ReRbCsS4 in P21/m, no. 11 was studied in r2SCAN+rVV10, where its Bader volume averaged over Cs sites equals 37.0 Å^3, its Bader volume averaged over Rb sites equals 26.7 Å^3, its Bader volume averaged over Re sites equals 16.8 Å^3 and its Bader volume averaged over S sites equals 33.5 Å^3.

Within DFT-r2SCAN, B2 nitinol is found to have a Bader volume averaged over Ti sites of 10.1 Å^3 and a Bader volume averaged over Ni sites of 16.6 Å^3.

BaCdSbH in P4/nmm was studied in r2SCAN+rVV10, where its Bader volume averaged over Ba sites equals 27.3 Å^3, its Bader volume averaged over Cd sites equals 22.7 Å^3, its Bader volume averaged over Sb sites equals 37.7 Å^3 and its Bader volume averaged over H sites equals 12.2 Å^3.

Within DFT-r2SCAN, YCuGa2Al in I-4m2 is found to have a Bader volume averaged over Y sites of 16.2 Å^3, a Bader volume averaged over Cu sites of 16.6 Å^3, a Bader volume averaged over Ga sites of 22.7 Å^3 and a Bader volume averaged over Al sites of 9.6 Å^3.